[hybrid DFT (HSE06)] Ge, (F_{i}–Vac_{Ge}) defect complex, at the measured lattice, charge -1, spin 1, about Cs symmetry, nucleus: Ge with 4 Ge at 2.45 to 2.50 Å, 2.5 Å from the atom with the most spin, mean of 2 alike (remark: the ground state is unsure; probably depends on the cell's size; the isotropic part lacks core polarization): isotropic ⁷³Ge hyperfine constant = -9.05 MHz, ⁷³Ge anisotropic hf coupling A_aniso (A∥ = A_iso + 2A_aniso) = -0.89 MHz